First-principles data

## Li2MgZnH6 (R3), at a pressure of 6 GPa
N12 results
lowest optical phonon at the zone centre (negative if imaginary): 157.0 cm⁻¹
mean electronic relative permittivity: 4.855
long-wavelength refractive index (mean over directions): 2.203
birefringence (extraordinary less ordinary index): 0.028

## BaMg2Si2 (I4/mmm)
vdW-DF results
density of states within about 0.2 eV of the Fermi level: 0.239 states/eV per atom

## SnPtS2Te2 (P2/m), ε_[100] = -3.6%, uniaxial
optB88-vdW results
lowest optical phonon at the zone centre (negative if imaginary): 69.60 cm⁻¹

## KRbMg3GeP4 (P2)
DFT (r2SCAN) results
lowest optical phonon at the zone centre (negative if imaginary): 54.79 cm⁻¹

## delta-AuSn (P63/mmc), -2.4% biaxial strain in the (0001) plane
vdW-DF results
remark: doubtful
energy relative to the unstrained cell: 6.910 meV/atom

## GeSn2 (P3m1), [0001] axis strained by +4.5%, remaining dimensions unchanged
SevenNet-0 (machine-learned potential) results
lowest optical phonon at the zone centre (negative if imaginary): 19.37 cm⁻¹

## TiPt5P (P4/mmm)
LDA (VWN) results
density of states within about 0.2 eV of the Fermi level: 0.617 states/eV per atom

## SnZrSe4 (I-4)
DFT (r2SCAN) results
remark: without LO-TO splitting
highest zone-center phonon frequency: 264 cm⁻¹